Simulation summary

| compound | space group | theory | result |
|---|---|---|---|
| Pd₃Cu₄Au | P4/mmm | r²SCAN | bare conduction-electron plasma energy E_p 5.83 eV; minimum unscreened plasma energy over polarizations 5.74 eV; plasmonic quality factor −ε_1/ε_2 at 633 nm 0.58; solar absorptance of an opaque sample 33 %; T_lum (film thickness 10 nm) 28 %; spectral width of the indefinite-permittivity range 0.00 eV |
| Sc₄PtCu₃ | R3̄m | r²SCAN | elastic constant C11 171 GPa; elastic constant C12 79.4 GPa; elastic constant C13 73.8 GPa; elastic constant C33 175 GPa; elastic constant C44 41.0 GPa; elastic constant C14 -7.5 GPa |